[OFR2] Ni4Al3Si5 in R3m: ΔE_f = -0.5 eV per atom
[r2SCAN+rVV10] InAl2Sb3 in Imm2: ΔE_f = -0.2 eV per atom
[r²SCAN] CaWO4 in Pbcn: ΔE_f = -2.8 eV per atom [experimental value: CaWO4 (I41/a): formation enthalpy = -1645.2 kJ/mol (single crystal, 298 K)]
[r2SCAN+D4] Ta4Sb7Se17 in P3: ΔE_f = -0.5 eV per atom
[r2SCAN+rVV10] La2CdTe4 in Fd-3m: ΔE_f = -1.4 eV per atom
[r2SCAN+rVV10] CsTa6Te12 in P-1: ΔE_f = -0.5 eV per atom
[HSE] Li23N8H in Pmn2_1: ΔE_f = -0.4 eV per atom
[r²SCAN] Zn2SiO4 in I-42d: ΔE_f = -2.2 eV per atom [experimental value: Zn2SiO4 (R-3): formation enthalpy = -1636.7 kJ/mol (298 K)]